Calculated properties

compound & case & method & remark & ground-state IAO charge of O [e] \\
\hline
amorphous HfO$_2$/monolayer WSe$_2$ stack & O atom (bonded to 2 Hf at 1.94 to 1.97 Å with an angle of 110°; 3.3 Å from the defect's centre; 1.3 Å into the amorphous HfO2 from the interface) at an O vacancy (charge 0; 4.2 Å into the amorphous HfO2 from the interface) in a stack & HSE06 on HSE06+D3(BJ) geometries & one small model of the interface & -0.75 \\
amorphous HfO2 on amorphous InGaZnO4 & O atom (bonded to 1 H at 0.97 Å, 2 Zn at 1.96 to 2.05 Å and 1 Ga at 2.09 Å; bonded to the added H; 1.1 Å into the amorphous InGaZnO4 from the interface) at interstitial H (charge +1; 1.0 Å into the amorphous InGaZnO4 from the interface) in a stack & HSE06 & one small model of the interface & -0.95 \\
amorphous SiO$_2$ with an amorphous HfO$_2$ overlayer & O atom (bonded to 3 Hf at 2.01 to 2.07 Å; 2.1 Å from the defect's centre; 3.0 Å into the amorphous HfO2 from the interface) at interstitial H (charge -1; 2.9 Å into the amorphous HfO2 from the interface) in a stack & HSE06 & one small model of the interface; includes a wider rearrangement of the stack & -0.72 \\
(1$\bar{1}$00) GaN capped with SiO$_2$ & O atom (bonded to 3 Si at 1.79 to 1.85 Å; 4.3 Å from the defect's centre; 4.5 Å into the amorphous SiO2 from the interface) at an O vacancy (charge +2; 5.5 Å into the amorphous SiO2 from the interface) in a stack & HSE06 & one small model of the interface & -0.85 \\
amorphous InGaZn$_4$O$_7$ with an amorphous HfO$_2$ overlayer & O atom (bonded to 1 H at 1.00 Å and 2 Hf at 2.07 to 2.21 Å; bonded to the added H; 2.2 Å into the amorphous HfO2 from the interface) at an O vacancy with added 2 H (charge +4; 1.8 Å into the amorphous HfO2 from the interface) in a stack & HSE06 & one small model of the interface; includes a wider rearrangement of the stack; the passivant doesn't stay bonded at the defect & -0.79 \\
orthorhombic Hf$_{0.5}$Zr$_{0.5}$O$_2$(100)/amorphous SiO$_2$ stack & O atom (bonded to 2 Hf at 2.01 to 2.28 Å and 1 Zr at 2.09 Å; 3.2 Å from the defect's centre; 2.9 Å into the orthorhombic Hf0.5Zr0.5O2 from the interface) at an O vacancy (charge -2; 4.5 Å into the orthorhombic Hf0.5Zr0.5O2 from the interface) in a stack & HSE06 & one small model of the interface; the alloy is an ordered stand-in & -0.76 \\
a-SiO$_2$/($\bar{2}$01) β-Ga$_2$O$_3$ heterostructure & O atom (bonded to 1 H at 0.96 Å and 3 Ga at 1.98 to 2.14 Å; bonded to the added H; 1.3 Å into the β-Ga2O3 from the interface) at interstitial H (charge +1; 0.3 Å into the β-Ga2O3 from the interface) in a stack & HSE06 & one small model of the interface; a lower structure may be missing & -0.68 \\
amorphous InGa$_3$Zn$_2$O$_8$ with an amorphous Al$_2$O$_3$ overlayer & O atom (bonded to 1 O at 1.46 Å and 2 Al at 1.87 to 1.90 Å; bonded to the added O; 3.4 Å into the amorphous Al2O3 from the interface) at interstitial O (charge 0; 2.9 Å into the amorphous Al2O3 from the interface) in a stack & HSE06 & one small model of the interface; includes a wider rearrangement of the stack & -0.46 \\